First-principles data

When monoclinic InIrSe3 in C2/m, monoclinic is calculated with r2SCAN, the magnitude of the Ir quadrupole coupling constant is 109 MHz and the highest Ir NQR frequency is 57.8 MHz.
When tetragonal Sc4IrBi2 in I4/mcm, tetragonal is calculated with r2SCAN, the magnitude of the Ir quadrupole coupling constant is 413 MHz, the highest Ir NQR frequency is 207 MHz and the (Vxx − Vyy)/Vzz at the Bi site is 0.06.